According to r²SCAN, an O vacancy in amorphous In-Ga oxide (In:Ga = 1:1) (180-atom sample no. 5, Fermi level at the conduction band minimum, against ½O2) (remark: a learned potential made the glass; not checked against measurements) has a lowest formation energy plus long-range migration barrier (charge +2) of 2.80 eV.
At the DD-PBE0 level, missing oxygen atom in amorphous In-Ga-Zn oxide with In, Ga and Zn in the atomic ratio 3:2:1 (174-atom supercell, sample 2, EF at the CBM, referenced to ½O₂) (remark: a learned potential made the glass; not checked against measurements; the highest saddle's energy is only estimated; corrected for the glass's own relaxation) shows a lowest formation energy plus long-range migration barrier (charge +2) of 3.81 eV.
According to DD-PBE0, vacant O site in amorphous InGaZnO₄ (3 K/ps quench) (168-atom supercell, sample 6, EF at the CBM, referenced to ½O₂) (remark: a learned potential made the glass; not checked against measurements) has a lowest formation energy plus long-range migration barrier (charge +2) of 4.50 eV.
According to DD-PBE0, interstitial H in amorphous In-Ga-Zn oxide (In:Ga:Zn = 10:1:1) (177-atom sample no. 1, Fermi level at the conduction band minimum, against ½H2) (remark: a learned potential made the glass; the activation energy is too high, to judge by measurements; the highest saddle's energy is only estimated) has a lowest formation energy plus long-range migration barrier (charge +1) of 0.16 eV.
At the DD-PBE0 level, interstitial H in amorphous In-Ga-Zn oxide (In:Ga:Zn = 2:1:1) (171-atom sample no. 4, Fermi level at the conduction band minimum, against ½H2) (remark: a learned potential made the glass; the activation energy is too high, to judge by measurements) shows a lowest formation energy plus long-range migration barrier (charge +1) of 0.32 eV.
At the r²SCAN level, interstitial H in a non-crystalline In-Ga-Zn mixed oxide (In:Ga:Zn = 1:4:1 by moles of metal) (174-atom supercell, sample 7, EF at the CBM, referenced to ½H₂) (remark: a learned potential made the glass; the activation energy is too high, to judge by measurements) shows a lowest formation energy plus long-range migration barrier (charge +1) of 0.43 eV.
At the HSE level, amorphous In₂O₃ containing an H_i defect (180-atom supercell, sample 5, EF at the CBM, referenced to ½H₂) (remark: a learned potential made the glass; the activation energy is too high, to judge by measurements) shows a lowest formation energy plus long-range migration barrier (charge +1) of -0.31 eV.
According to DD-PBE0, an O vacancy in amorphous In-Ga oxide (In:Ga = 2:1) (180-atom sample no. 4, Fermi level at the conduction band minimum, against ½O2) (remark: a learned potential made the glass; not checked against measurements) has a lowest formation energy plus long-range migration barrier (charge +2) of 3.68 eV.
At the HISS level, interstitial H in a non-crystalline In-Ga-Zn mixed oxide (In:Ga:Zn = 1:1:4 by moles of metal) (156-atom supercell, sample 5, EF at the CBM, referenced to ½H₂) (remark: a learned potential made the glass; the activation energy is too high, to judge by measurements) shows a lowest formation energy plus long-range migration barrier (charge +1) of 0.89 eV.
At the DD-PBE0 level, missing oxygen atom in amorphous In-Ga-Zn oxide with In, Ga and Zn in the atomic ratio 4:2:3 (168-atom supercell, sample 6, EF at the CBM, referenced to ½O₂) (remark: a learned potential made the glass; not checked against measurements; corrected for the glass's own relaxation) shows a lowest formation energy plus long-range migration barrier (charge +2) of 3.97 eV.
According to DD-PBE0, H interstitial in amorphous In-Ga-O (In:Ga = 3:1) (180-atom supercell, sample 6, EF at the CBM, referenced to ½H₂) (remark: a learned potential made the glass; the activation energy is too high, to judge by measurements) has a lowest formation energy plus long-range migration barrier (charge +1) of 0.33 eV.
At the r²SCAN level, missing oxygen atom in amorphous In-Ga-Zn oxide with In, Ga and Zn in the atomic ratio 1:3:6 (154-atom supercell, sample 8, EF at the CBM, referenced to ½O₂) (remark: a learned potential made the glass; not checked against measurements) shows a lowest formation energy plus long-range migration barrier (charge +2) of 3.27 eV.
At the r²SCAN level, missing oxygen atom in amorphous In-Ga-Zn oxide with In, Ga and Zn in the atomic ratio 1:3:2 (sample-averaged, EF = CBM, ½O₂ reference) (remark: a learned potential made the glass; not checked against measurements) shows a lowest formation energy plus long-range migration barrier (charge +2) of 4.09 eV.
According to r²SCAN, interstitial H in amorphous Ga-Zn oxide (Ga:Zn = 1:1) (162-atom sample no. 3, Fermi level at the conduction band minimum, against ½H2) (remark: a learned potential made the glass; the activation energy is too high, to judge by measurements) has a lowest formation energy plus long-range migration barrier (charge +1) of 0.60 eV.
At the HSE level, H interstitial in amorphous Ga-Zn-O (Ga:Zn = 5:1) (sample-averaged, EF = CBM, ½H₂ reference) (remark: a learned potential made the glass; the activation energy is too high, to judge by measurements) shows a lowest formation energy plus long-range migration barrier (charge +1) of 1.07 eV.
At the HISS level, interstitial H in a non-crystalline In-Ga-Zn mixed oxide (In:Ga:Zn = 2:1:2 by moles of metal) (161-atom supercell, sample 6, EF at the CBM, referenced to ½H₂) (remark: a learned potential made the glass; the activation energy is too high, to judge by measurements) shows a lowest formation energy plus long-range migration barrier (charge +1) of 0.71 eV.